Computed values

At the rev-vdW-DF2//r2SCAN+rVV10 level, the reaction OH* + aniline → NHPh* + H2O on amorphous MoO3 with 4.1 OH per nm² (a model of molybdenum's native oxide) (1.46 nm² cell) (remark: r2SCAN+rVV10 missed its lab check on barriers; an electron probably moves on adsorption; one patch of a glass that a learned potential made; the adsorbed molecule is an ion) shows an activation barrier (from the adsorbed state) of 1.24 eV.